Simulation summary

At the DFT-PBE level, cubic ordered TiNiSi₀.₇₅Ge₀.₂₅ in P-43m, cubic (remark: doubtful: it includes the strain energy of another functional's geometry) shows an energy of mixing from TiNiSi and TiNiGe in the F-43m structure of 0.424 meV/atom.